DFT results

At the AM05 level, Rh3PtGa2 (P2/m) (+2% biaxial strain in the (001) plane) shows a computed band gap of 0.00 eV.